First-principles data

Crystal	Method	Remark	Result
bond scission of adsorbed CH2NH that gives CH2* and NH* on the Si-terminated (110) surface of Mo5Si3	r2SCAN+rVV10//rev-vdW-DF2	the same calculation in rev-vdW-DF2 missed its lab check; a much lower path may exist	forward barrier E_a,fwd, referenced to the adsorbed reactant 1.76 eV; energy of the activated complex relative to the reactant in the gas phase -0.68 eV
the reaction CH3CH2CH2* → CH3CHCH2* + H* on Al/Co-terminated CoAl(110)	r2SCAN+rVV10//rev-vdW-DF2	the same calculation in rev-vdW-DF2 missed its lab check; the slab's lower magnetic state isn't used	forward barrier E_a,fwd, referenced to the adsorbed reactant 0.06 eV